- PdVS2 (R3m): r²SCAN interband ε$_{2}$ at 3 eV 20, interband ε$_{2}$ at 5 eV 6.2
- Cl$_{10}$ORb$_{3}$Sb$_{2}$ (I4/mmm): r2SCAN+rVV10 interband ε$_{2}$ at 0.5 eV 2.5, interband ε$_{2}$ at 0.75 eV 2.2, interband ε$_{2}$ at 1 eV 1.3, interband ε$_{2}$ at 1.25 eV 0.28, interband ε$_{2}$ at 1.5 eV 0.05, interband ε$_{2}$ at 2 eV 0.00
- S$_{7}$Sc$_{3}$Y$_{2}$ (C2/m): r²SCAN interband ε$_{2}$ at 3 eV 1.0, interband ε$_{2}$ at 5 eV 7.5
- BaNiRhSb$_{2}$ (I-4m2): r²SCAN interband ε$_{2}$ at 3 eV 5.9, interband ε$_{2}$ at 5 eV 7.0
- BaGe$_{2}$IrSn (I4mm): r²SCAN interband ε$_{2}$ at 0.5 eV 43, interband ε$_{2}$ at 0.75 eV 44, interband ε$_{2}$ at 1 eV 50, interband ε$_{2}$ at 1.25 eV 36, interband ε$_{2}$ at 1.5 eV 25, interband ε$_{2}$ at 2 eV 11
- Ca2NiRhSn2 (Pmc21): r²SCAN interband ε$_{2}$ at 0.5 eV 87, interband ε$_{2}$ at 0.75 eV 44, interband ε$_{2}$ at 1 eV 30, interband ε$_{2}$ at 1.25 eV 22, interband ε$_{2}$ at 1.5 eV 16, interband ε$_{2}$ at 2 eV 9.6
- Ca$_{3}$Hf$_{2}$P$_{6}$Zr (C2/m): r²SCAN interband ε$_{2}$ at 0.5 eV 1.0, interband ε$_{2}$ at 0.75 eV 0.23, interband ε$_{2}$ at 1 eV 3.5, interband ε$_{2}$ at 1.25 eV 17, interband ε$_{2}$ at 1.5 eV 19, interband ε$_{2}$ at 2 eV 15
- Ga$_{5}$Mg$_{2}$Zn$_{4}$ (Immm): r²SCAN interband ε$_{2}$ at 0.5 eV 194, interband ε$_{2}$ at 0.75 eV 133, interband ε$_{2}$ at 1 eV 72, interband ε$_{2}$ at 1.25 eV 58, interband ε$_{2}$ at 1.5 eV 45, interband ε$_{2}$ at 2 eV 26
- Au$_{4}$In$_{5}$Sr (C2/m): r²SCAN interband ε$_{2}$ at 3 eV 8.8, interband ε$_{2}$ at 5 eV 3.8
- Ni$_{3}$Pt$_{2}$Ti$_{3}$ (Pmmm): r²SCAN interband ε$_{2}$ at 0.5 eV 40, interband ε$_{2}$ at 0.75 eV 43, interband ε$_{2}$ at 1 eV 43, interband ε$_{2}$ at 1.25 eV 42, interband ε$_{2}$ at 1.5 eV 33, interband ε$_{2}$ at 2 eV 32
- Cu$_{2}$Ga$_{2}$Hf (I4/mmm): r²SCAN interband ε$_{2}$ at 0.5 eV 53, interband ε$_{2}$ at 0.75 eV 34, interband ε$_{2}$ at 1 eV 25, interband ε$_{2}$ at 1.25 eV 17, interband ε$_{2}$ at 1.5 eV 13, interband ε$_{2}$ at 2 eV 14
- Au$_{6}$Ba$_{2}$Sr (P6/mmm): r²SCAN interband ε$_{2}$ at 3 eV 5.9, interband ε$_{2}$ at 5 eV 5.3